Calculated properties

vdW-DF2 gives the Sn4Pb2S3Se3(110) surface (space group P2/m) (3.6 Å thick) (remark: doubtful: it includes the strain energy of another functional's geometry) a surface energy of 0.38 J/m².
DFT (PBEsol) gives Ti-site Zr (site 2 of 3) in Al2WTi3C2 (space group P3m1) (1 of 12 replaced) a substitution energy of 0.44 eV.